DFT results

LAK on r²SCAN geometries predicts that an O atom (bonded to 1 In, 1 Ga and 1 Zn; 3.76 Å from the defect) at interstitial H (charge -1; as a hydroxyl; nearest metals Zn at 2.3 Å, Zn at 2.5 Å, In at 2.6 Å, In at 2.6 Å and Ga at 3.0 Å) in InGaZnO4 quenched into the amorphous state at 3 K ps⁻¹ (remark: such values missed their lab check; a learned potential made the glass; it may ionize in a larger cell; metals trap two of the electrons, and in HSE06 such forms are almost never as stable as charge +1) has a ¹⁷O quadrupole coupling constant (C_Q) of 4.28 MHz.